| Crystal | System | Theory | Remark | Activation barrier from the adsorbed reactant [eV] |
|---|---|---|---|---|
| the reaction Rh(CH2CHCHCH2)(Cp)* → Rh(CH2CHCHCH2)* + (Cp)* on Rh(111) precovered with 12.7 H per nm² | 1.57 nm² cell | rev-vdW-DF2 | this method missed its lab check on clean surfaces' barriers; an adsorbate's ring lies on the surface, and has nearly left its metal; an adsorbed state may be short-lived; the top lies below the separated reactants or products | -0.01 |
| the reaction Ru(dmbd)(CO)3* → Ru(dmbd)(CO)2* + CO* on Ru(0001) precovered with 10.1 H per nm² | 1.59 nm² cell, dmbd: 2,3-dimethylbutadiene | r2SCAN+rVV10//rev-vdW-DF2 | the same calculation in rev-vdW-DF2 missed its lab check on clean surfaces' barriers; a ligand is bound by another atom than usual; the search may have missed a lower arrangement of the layer | 0.10 |
| carbon-depositing step CH3C(C)(O)O* → CH3C(O)O* + C* on the (100) face of iridium | - | r2SCAN+rVV10//rev-vdW-DF2 | the same calculation in rev-vdW-DF2 missed its lab check | 0.37 |
| the reaction Mo(CH2CHCH2)Cp(CO)2* → Mo(CH2CHCH2)Cp(CO)* + CO* on Mo(321) precovered with 6.6 CO per nm² | 1.67 nm² cell | optB88-vdW//rev-vdW-DF2 | the same calculation in rev-vdW-DF2 missed its lab check on clean surfaces' barriers; an adsorbate's ring lies on the surface, and has nearly left its metal; the saddle has no imaginary mode on a rigid slab; the saddle is mainly another motion than the bond's breaking | 0.18 |